First-principles data

r2SCAN meta-GGA gives In2Au4BiSb (space group Amm2) (-1.6% uniaxial strain along [010]) a volume of 22.3 Å3/atom.
HSE06 hybrid DFT predicts that Mg1 O6 Sc2 Sn1 (space group No. 187) has a calculated minimum direct energy gap of 2.655 eV.
PET-MAD-S 1.6 (machine-learned potential) gives Au1 Co4 Cu5 Hf6 (space group No. 38) (at 12 gigapascals) a volume of 14.3 Å3/atom.
PET-OMat-S (machine-learned potential) gives Nb1 Pt3 S8 (space group No. 164) (remark: doubtful: it includes the strain energy of another functional's geometry) an enthalpy of formation of -0.51 eV per atom.